DFT results

Calculations on YCu5(10-10) grown on Cu3PSe4(010) with r2SCAN+rVV10 (remark: this method failed a lab check: work of separation) yield a work of separation per unit area of 2.49 J m⁻².

Calculations on Li(100) grown on NdTe(100) with r2SCAN+rVV10 yield a work of separation per unit area of 0.667 J m⁻², a d_min (film–substrate) of 2.64 Å and a contact potential V_c of -0.159 eV.

With r2SCAN+rVV10, we obtain for hexagonal CdSe(10-10) grown on Xe(100), lattice match 3 a work of separation per unit area of 0.148 J m⁻², a d_min (film–substrate) of 3.99 Å and an interface dipole potential step ΔV of 0.181 eV.

Calculations on NdGa2(10-12) grown on BiSe2(100) with r2SCAN+rVV10 (remark: this method failed a lab check: work of separation) yield a work of separation per unit area of 2.13 J m⁻².

Calculations on TiGe2(111) grown on Ag3Sn(100) with r2SCAN+rVV10 yield a work of separation per unit area of 1.21 J m⁻², a d_min (film–substrate) of 2.56 Å and a contact potential V_c of -0.179 eV.

Calculations on R-3m NaTmS2(0001) on I-42d CuAlSe2(101) with r2SCAN+rVV10 yield a work of separation per unit area of 0.240 J m⁻², a d_min (film–substrate) of 2.89 Å and an interface dipole potential step ΔV of -0.640 eV.

With r2SCAN+rVV10, we obtain for MgBr2(0001) grown on GaAs(100), lattice match 4 a work of separation per unit area of 0.185 J m⁻², a d_min (film–substrate) of 3.36 Å and an interface dipole potential step ΔV of -0.192 eV.

With r2SCAN+rVV10, we obtain for Pt5Se4(001) grown on AlAs(110) (remark: this method failed a lab check: work of separation) a work of separation per unit area of 0.930 J m⁻².